Computed values

[SevenNet-l3i5 (machine-learned potential)] Zn5HgSe3Te3 [P3m1, No. 156]: elastic stiffness constant C44 = 15.49 GPa, ν (Hill average) = 0.330, longitudinal wave speed cL in a polycrystal = 3.500 km s⁻¹, vt (polycrystal) = 1.762 km s⁻¹, Debye temperature from elastic constants = 194.2 K
[DFT-PBEsol] AgCuZnSiTe4 [I-4, No. 82]: elastic stiffness constant C44 = 28.79 GPa, ν (Hill average) = 0.326, longitudinal wave speed cL in a polycrystal = 3.726 km s⁻¹, vt (polycrystal) = 1.893 km s⁻¹, Debye temperature from elastic constants = 209.2 K
[PET-OMAD-S (machine-learned potential)] CaB2Te4 [I4/m, No. 87]: elastic stiffness constant C44 = 3.14 GPa, ν (Hill average) = 0.321
[PET-MAD-S 1.6 (machine-learned potential)] LaRhGa4Si2 [P4/mmm, No. 123], in the unit cell of LaRhAl4Si2: elastic stiffness constant C44 = 50.02 GPa, ν (Hill average) = 0.307, longitudinal wave speed cL in a polycrystal = 4.682 km s⁻¹, vt (polycrystal) = 2.472 km s⁻¹, Debye temperature from elastic constants = 313.9 K
[EAM (force field)] Ti4CuAl [P4/mmm]: elastic stiffness constant C44 = 50.89 GPa, ν (Hill average) = 0.357, longitudinal wave speed cL in a polycrystal = 4.906 km s⁻¹, vt (polycrystal) = 2.313 km s⁻¹, Debye temperature from elastic constants = 303.1 K
[PET-OMAD-S (machine-learned potential)] magnesium sulfide [P6_3mc, No. 186], initial space group P63mc: elastic stiffness constant C44 = 15.16 GPa, ν (Hill average) = 0.358, longitudinal wave speed cL in a polycrystal = 6.168 km s⁻¹, vt (polycrystal) = 2.899 km s⁻¹, Debye temperature from elastic constants = 343.9 K
[PET-MAD-S 1.6 (machine-learned potential)] B7As3Sb4 [R3, No. 146]: elastic stiffness constant C44 = 88.91 GPa, ν (Hill average) = 0.171, empirically estimated Vickers hardness = 14.82 GPa, longitudinal wave speed cL in a polycrystal = 6.518 km s⁻¹, vt (polycrystal) = 4.107 km s⁻¹, Debye temperature from elastic constants = 533.5 K
[MACE-MPA-0 (machine-learned potential)] Ti3Ni2Ga3 [P-62m]: elastic stiffness constant C44 = 75.79 GPa, ν (Hill average) = 0.307, longitudinal wave speed cL in a polycrystal = 5.620 km s⁻¹, vt (polycrystal) = 2.964 km s⁻¹, Debye temperature from elastic constants = 403.8 K
[PET-OMat-S (machine-learned potential)] Ta3Co7MoAl [P3m1, No. 156]: elastic stiffness constant C44 = 59.61 GPa, ν (Hill average) = 0.328, longitudinal wave speed cL in a polycrystal = 5.411 km s⁻¹, vt (polycrystal) = 2.740 km s⁻¹, Debye temperature from elastic constants = 389.2 K
[MACE-MPA-0 (machine-learned potential)] Fe2AsI [R3m, No. 160]: elastic stiffness constant C44 = 6.29 GPa, ν (Hill average) = 0.369, longitudinal wave speed cL in a polycrystal = 3.013 km s⁻¹, vt (polycrystal) = 1.373 km s⁻¹, Debye temperature from elastic constants = 161.2 K
[PET-OMat-S (machine-learned potential)] Pd5Ag2Se [I4mm, No. 107]: elastic stiffness constant C44 = 27.97 GPa, ν (Hill average) = 0.399
[PET-OMat-S (machine-learned potential)] CrAu7 [P4/mmm, No. 123]: elastic stiffness constant C44 = 31.05 GPa, ν (Hill average) = 0.427, longitudinal wave speed cL in a polycrystal = 2.931 km s⁻¹, vt (polycrystal) = 1.048 km s⁻¹, Debye temperature from elastic constants = 136.3 K
[MACE-MPA-0 (machine-learned potential)] YIrFeB2 [I-4m2]: elastic stiffness constant C44 = 75.21 GPa, ν (Hill average) = 0.196, longitudinal wave speed cL in a polycrystal = 5.100 km s⁻¹, vt (polycrystal) = 3.136 km s⁻¹, Debye temperature from elastic constants = 433.8 K
[PET-OMat-S (machine-learned potential)] ZrRh6Ga [P4/mmm]: elastic stiffness constant C44 = 125.6 GPa, ν (Hill average) = 0.324, longitudinal wave speed cL in a polycrystal = 5.327 km s⁻¹, vt (polycrystal) = 2.720 km s⁻¹, Debye temperature from elastic constants = 368.9 K
[EAM (force field)] Co3PtNi2 [I4_1/amd, No. 141]: elastic stiffness constant C44 = 100.1 GPa, ν (Hill average) = 0.350, longitudinal wave speed cL in a polycrystal = 4.801 km s⁻¹, vt (polycrystal) = 2.303 km s⁻¹, Debye temperature from elastic constants = 342.3 K
[SevenNet-0 (machine-learned potential)] Au3Pd [I4/mmm, No. 139]: elastic stiffness constant C44 = 26.81 GPa, ν (Hill average) = 0.432, longitudinal wave speed cL in a polycrystal = 3.200 km s⁻¹, vt (polycrystal) = 1.106 km s⁻¹, Debye temperature from elastic constants = 144.4 K
[MACE-MPA-0 (machine-learned potential)] YCoRuGe2 [I-4m2, No. 119]: elastic stiffness constant C44 = 56.41 GPa, ν (Hill average) = 0.306, longitudinal wave speed cL in a polycrystal = 5.040 km s⁻¹, vt (polycrystal) = 2.666 km s⁻¹, Debye temperature from elastic constants = 344.6 K
[DFT-PBEsol] TaNbSe5 [P4/nmm, No. 129]: elastic stiffness constant C44 = 15.00 GPa, ν (Hill average) = 0.359, longitudinal wave speed cL in a polycrystal = 3.465 km s⁻¹, vt (polycrystal) = 1.627 km s⁻¹, Debye temperature from elastic constants = 178.4 K
[PET-OMat-S (machine-learned potential)] YCuCoP2 [I-4m2, No. 119]: elastic stiffness constant C44 = 79.13 GPa, ν (Hill average) = 0.275, longitudinal wave speed cL in a polycrystal = 5.903 km s⁻¹, vt (polycrystal) = 3.291 km s⁻¹, Debye temperature from elastic constants = 448.7 K
[PET-MAD-S 1.6 (machine-learned potential)] SrPbIn2Al2Te8 [P422, No. 89]: elastic stiffness constant C44 = 13.36 GPa, ν (Hill average) = 0.272, longitudinal wave speed cL in a polycrystal = 2.848 km s⁻¹, vt (polycrystal) = 1.593 km s⁻¹, Debye temperature from elastic constants = 161.3 K
[MACE-MPA-0 (machine-learned potential)] Fe3Ir4 [I4/mmm]: elastic stiffness constant C44 = 151.3 GPa, ν (Hill average) = 0.277, longitudinal wave speed cL in a polycrystal = 4.741 km s⁻¹, vt (polycrystal) = 2.633 km s⁻¹, Debye temperature from elastic constants = 367.6 K
[PET-OMat-S (machine-learned potential)] Ti3Ru5 [P4/mmm, No. 123]: elastic stiffness constant C44 = 88.55 GPa, ν (Hill average) = 0.316, longitudinal wave speed cL in a polycrystal = 6.006 km s⁻¹, vt (polycrystal) = 3.114 km s⁻¹, Debye temperature from elastic constants = 425.1 K
[PET-OMat-S (machine-learned potential)] Ge4SO7 [R3, No. 146]: elastic stiffness constant C44 = 41.47 GPa, ν (Hill average) = 0.405, longitudinal wave speed cL in a polycrystal = 4.819 km s⁻¹, vt (polycrystal) = 1.930 km s⁻¹, Debye temperature from elastic constants = 297.4 K
[SevenNet-0 (machine-learned potential)] PdAuSn6 [R-3]: elastic stiffness constant C44 = 9.99 GPa, ν (Hill average) = 0.427, longitudinal wave speed cL in a polycrystal = 2.857 km s⁻¹, vt (polycrystal) = 1.019 km s⁻¹, Debye temperature from elastic constants = 116.9 K
[EAM (force field)] Co3Cu5 [P4/mmm, No. 123]: elastic stiffness constant C44 = 86.74 GPa, ν (Hill average) = 0.309, longitudinal wave speed cL in a polycrystal = 4.857 km s⁻¹, vt (polycrystal) = 2.553 km s⁻¹, Debye temperature from elastic constants = 375.9 K
[PET-OMat-S (machine-learned potential)] Cu7Ru [Fm-3m]: elastic stiffness constant C44 = 80.17 GPa, maximum zone-centre phonon frequency ω_max of the modelled cell = 263.1 1/cm, ν (Hill average) = 0.358, longitudinal wave speed cL in a polycrystal = 4.863 km s⁻¹, vt (polycrystal) = 2.287 km s⁻¹, Debye temperature from elastic constants = 332.7 K
[PET-OMAD-S (machine-learned potential)] Sr4Pd2Au [R-3m, No. 166]: elastic stiffness constant C44 = 20.43 GPa, ν (Hill average) = 0.296, longitudinal wave speed cL in a polycrystal = 3.022 km s⁻¹, vt (polycrystal) = 1.627 km s⁻¹, Debye temperature from elastic constants = 176.1 K
[PET-MAD-S 1.6 (machine-learned potential)] RaMgAsH [P3m1, No. 156]: elastic stiffness constant C44 = 22.26 GPa, ν (Hill average) = 0.287, longitudinal wave speed cL in a polycrystal = 3.471 km s⁻¹, vt (polycrystal) = 1.896 km s⁻¹, Debye temperature from elastic constants = 216.7 K
[DFT-PBEsol] SnSi5 [R32, No. 155], in the unit cell of GeSi5: elastic stiffness constant C44 = 36.94 GPa, ν (Hill average) = 0.290, longitudinal wave speed cL in a polycrystal = 7.026 km s⁻¹, vt (polycrystal) = 3.819 km s⁻¹, Debye temperature from elastic constants = 463.3 K
[PET-OMat-S+D3(BJ) (machine-learned potential)] boron triiodide [P6_3/m, No. 176], P = 8 GPa: elastic stiffness constant C44 = 3.30 GPa, ν (Hill average) = 0.378
[DFT-PBEsol] RhCoCdAl [F-43m, No. 216]: elastic stiffness constant C44 = 78.32 GPa, ν (Hill average) = 0.342, longitudinal wave speed cL in a polycrystal = 5.391 km s⁻¹, vt (polycrystal) = 2.641 km s⁻¹, Debye temperature from elastic constants = 367.5 K
[SevenNet-l3i5 (machine-learned potential)] CaCrIrGe2 [I-4m2, No. 119]: elastic stiffness constant C44 = 36.58 GPa, ν (Hill average) = 0.322, longitudinal wave speed cL in a polycrystal = 4.200 km s⁻¹, vt (polycrystal) = 2.152 km s⁻¹, Debye temperature from elastic constants = 271.7 K